Simulation summary

Task: estimate the r²SCAN+rVV10 with HSE06 band edges result for the MgSe(100) [Fm-3m]/InP(110) [F-43m] heterojunction, fit 2.
Answer: VBM of MgSe relative to InP -0.701 eV and CBM of MgSe relative to InP 0.454 eV

Q: What does r²SCAN+rVV10 with HSE06 band edges give for Pm-3m Ca3SnO(110) on Fm-3m CaS(100)?
A: The VBM of Ca3SnO relative to CaS is 3.66 eV and the CBM of Ca3SnO relative to CaS is 0.506 eV.

Task: estimate the r²SCAN+rVV10 with HSE06 band edges result for the NdBO3(011) [Pnma]/TiO2(101) [P4_2/mnm] heterojunction, fit 2 (remark: 4f levels left out).
Answer: VBM of NdBO3 relative to TiO2 -0.352 eV and CBM of NdBO3 relative to TiO2 2.70 eV

Q: What does r²SCAN+rVV10 with HSE06 band edges give for the BeAl2O4(010) [Pnma]/LiI(110) [Fm-3m] heterojunction, fit 2?
A: The VBM of BeAl2O4 relative to LiI is -2.78 eV and the CBM of BeAl2O4 relative to LiI is 0.663 eV.

Q: What does r²SCAN+rVV10 with HSE06 band edges give for the LuNbO4(010) [C2/c]/CsCuO(100) [Cmcm] heterojunction?
A: The VBM of LuNbO4 relative to CsCuO is -3.17 eV and the CBM of LuNbO4 relative to CsCuO is -0.157 eV.

Task: estimate the r²SCAN+rVV10 with HSE06 band edges result for R-3m RbNdO2(0001) on P63mc ZnO(0001)B, fit 3 (remark: 4f levels left out).
Answer: VBM of RbNdO2 relative to ZnO -0.618 eV and CBM of RbNdO2 relative to ZnO 1.65 eV

Task: estimate the r²SCAN+rVV10 with HSE06 band edges result for P41212 MgAs4(100) on Pnma Bi2S3(100).
Answer: VBM of MgAs4 relative to Bi2S3 1.09 eV and CBM of MgAs4 relative to Bi2S3 0.863 eV

Q: What does r²SCAN+rVV10 with HSE06 band edges give for the Al5C3N(0001) [P6_3/mmc]/Cu2O(111) [Pn-3m] heterojunction?
A: The VBM of Al5C3N relative to Cu2O is -0.262 eV and the CBM of Al5C3N relative to Cu2O is 0.0864 eV.

Q: What does r²SCAN+rVV10 with HSE06 band edges give for the GeF2(011) [P2_12_12_1]/GaBO3(10-11) [R-3c] heterojunction?
A: The VBM of GeF2 relative to GaBO3 is 1.25 eV and the CBM of GeF2 relative to GaBO3 is 0.0882 eV.

Q: What does r²SCAN+rVV10 with HSE06 band edges give for I41/amd YPO4(100) on P-3m1 La2O3(0001), fit 2?
A: The VBM of YPO4 relative to La2O3 is -1.44 eV and the CBM of YPO4 relative to La2O3 is 1.16 eV.

Q: What does r²SCAN+rVV10 with HSE06 band edges give for the AlN(10-10) [P6_3mc]/Sm2O2S(01-11) [P-3m1] heterojunction (remark: 4f levels left out)?
A: The VBM of AlN relative to Sm2O2S is -0.142 eV and the CBM of AlN relative to Sm2O2S is 1.57 eV.

Q: What does r²SCAN+rVV10 with HSE06 band edges give for the RbAlF4(001) [P4/mbm]/4H SiC(11-20) heterojunction?
A: The VBM of RbAlF4 relative to SiC is -1.68 eV and the CBM of RbAlF4 relative to SiC is 4.84 eV.

Task: estimate the r²SCAN+rVV10 with HSE06 band edges result for the BaTiO3(100) [Amm2]/CaS(100) [Fm-3m] heterojunction, fit 2.
Answer: VBM of BaTiO3 relative to CaS -1.70 eV and CBM of BaTiO3 relative to CaS -1.58 eV

Q: What does r²SCAN+rVV10 with HSE06 band edges give for Pm-3m CsCl(110) on F-43m ZnSe(110)?
A: The VBM of CsCl relative to ZnSe is -0.637 eV and the CBM of CsCl relative to ZnSe is 3.61 eV.

Q: What does r²SCAN+rVV10 with HSE06 band edges give for P2/c InNbO4(010) on Ibam Ba2ZnSb2(010)?
A: The VBM of InNbO4 relative to Ba2ZnSb2 is -3.46 eV and the CBM of InNbO4 relative to Ba2ZnSb2 is 0.791 eV.

Q: What does r²SCAN+rVV10 with HSE06 band edges give for R-3m NaYS2(0001) on I41/amd TbPO4(100) (remark: 4f levels left out)?
A: The VBM of NaYS2 relative to TbPO4 is 4.20 eV and the CBM of NaYS2 relative to TbPO4 is -0.524 eV.

Task: estimate the r²SCAN+rVV10 with HSE06 band edges result for the B6P(0001) [R-3m]/Sc2O2S(0001) [P6_3/mmc] heterojunction.
Answer: VBM of B6P relative to Sc2O2S 0.293 eV and CBM of B6P relative to Sc2O2S 0.253 eV

Task: estimate the r²SCAN+rVV10 with HSE06 band edges result for the CdSiAs2(110) [I-42d]/K2PtCl4(111) [P4/mmm] heterojunction.
Answer: VBM of CdSiAs2 relative to K2PtCl4 1.59 eV and CBM of CdSiAs2 relative to K2PtCl4 -0.0230 eV

Q: What does r²SCAN+rVV10 with HSE06 band edges give for the NaBr(100) [Fm-3m]/CsF(100) [Fm-3m] heterojunction, fit 2?
A: The VBM of NaBr relative to CsF is 0.658 eV and the CBM of NaBr relative to CsF is -1.35 eV.

Q: What does r²SCAN+rVV10 with HSE06 band edges give for the GaSe(0001) [P-6m2]/Ba3V2O8(0001) [R-3m] heterojunction?
A: The VBM of GaSe relative to Ba3V2O8 is 0.327 eV and the CBM of GaSe relative to Ba3V2O8 is -3.23 eV.

Q: What does r²SCAN+rVV10 with HSE06 band edges give for I4/mcm TlInSe2(100) on Fd-3m Ge(111)?
A: The VBM of TlInSe2 relative to Ge is -1.15 eV and the CBM of TlInSe2 relative to Ge is -0.870 eV.

Task: estimate the r²SCAN+rVV10 with HSE06 band edges result for P21/c TaON(11-1) on P2/c MgWO4(11-1).
Answer: VBM of TaON relative to MgWO4 1.84 eV and CBM of TaON relative to MgWO4 0.106 eV

Task: estimate the r²SCAN+rVV10 with HSE06 band edges result for the GeTe(11-20) [R3m]/CdSnP2(101) [I-42d] heterojunction.
Answer: VBM of GeTe relative to CdSnP2 1.20 eV and CBM of GeTe relative to CdSnP2 0.710 eV

Q: What does r²SCAN+rVV10 with HSE06 band edges give for Fm-3m BaSe(100) on P63/mmc BaAgSb(10-10)?
A: The VBM of BaSe relative to BaAgSb is -2.04 eV and the CBM of BaSe relative to BaAgSb is 0.271 eV.

Q: What does r²SCAN+rVV10 with HSE06 band edges give for the Ta3N5(110) [Cmcm]/CaWO4(001) [I4_1/a] heterojunction?
A: The VBM of Ta3N5 relative to CaWO4 is 2.87 eV and the CBM of Ta3N5 relative to CaWO4 is -0.480 eV.

Task: estimate the r²SCAN+rVV10 with HSE06 band edges result for the Cu2HgGeS4(001) [I-42m]/GaAs(110) [F-43m] heterojunction, fit 2.
Answer: VBM of Cu2HgGeS4 relative to GaAs -0.265 eV and CBM of Cu2HgGeS4 relative to GaAs -0.487 eV

Task: estimate the r²SCAN+rVV10 with HSE06 band edges result for the CaSe(100) [Fm-3m]/BaTe3(001) [P-42_1m] heterojunction.
Answer: VBM of CaSe relative to BaTe3 1.08 eV and CBM of CaSe relative to BaTe3 2.54 eV

Q: What does r²SCAN+rVV10 with HSE06 band edges give for the CaGe2O5(100) [P-1]/SiO2(110) [I-42d] heterojunction?
A: The VBM of CaGe2O5 relative to SiO2 is 1.70 eV and the CBM of CaGe2O5 relative to SiO2 is -1.46 eV.

Q: What does r²SCAN+rVV10 with HSE06 band edges give for the CdZnTe2(001) [P-4m2] [zincblende (100)]/BaMg2P2(10-11) [P-3m1] heterojunction, fit 2?
A: The VBM of CdZnTe2 relative to BaMg2P2 is 0.167 eV and the CBM of CdZnTe2 relative to BaMg2P2 is -0.0600 eV.

Task: estimate the r²SCAN+rVV10 with HSE06 band edges result for P63/mmc MoS2(0001) on R-3m NaRhO2(0001).
Answer: VBM of MoS2 relative to NaRhO2 0.163 eV and CBM of MoS2 relative to NaRhO2 -1.64 eV

Q: What does r²SCAN+rVV10 with HSE06 band edges give for the InP(100) [F-43m]/Ba2CaWO6(001) [I4/m] heterojunction, fit 2?
A: The VBM of InP relative to Ba2CaWO6 is 2.27 eV and the CBM of InP relative to Ba2CaWO6 is -0.592 eV.

Q: What does r²SCAN+rVV10 with HSE06 band edges give for Fd-3m Ge(110) on Pm-3m UO3(110)?
A: The VBM of Ge relative to UO3 is 2.04 eV and the CBM of Ge relative to UO3 is 0.371 eV.